First-principles data

crystal, space group, system, functional, result
orthorhombic Ba2Bi2O7, "Imma, #74", "K_Ba, 4c site (0.25, 0.25, 0.25)", HSE06 hybrid DFT, (+/-) CTL above the VBM 0.58 eV; (+/-) CTL below the CBM 0.86 eV
CuGaAl4Se8, P-42m, "(101) surface, ending in 2 Se over 2 Al, from the bulk band edges", r2SCAN meta-GGA, ionisation energy 5.51 eV